Ag4Tl5Te4 in C2/m by r2SCAN+rVV10 → G-modulus 10 GPa, Young's modulus 26 GPa
Al2CuLiTe4 in I-4, (100) surface plane by r2SCAN → surface energy σ 0.47 J/m²
Mn2NdSr3O8 in Amm2 by r2SCAN → elongation of the equilibrium crystal habit 1.02, particle flatness (Wulff model) 1.201, proportion of the equilibrium particle surface occupied by the dominant facet type 36 %, mean specific surface energy of the Wulff polyhedron 1.04 J/m², nanoparticle formation energy (size 5 nm) -2.786 eV atom⁻¹, Wulff shape sphericity Ψ 0.86
Sc6As5Se in C2/m by r2SCAN (remark: 100% if the elements aren't told apart) → proportion of the equilibrium particle surface occupied by the dominant facet type 67 %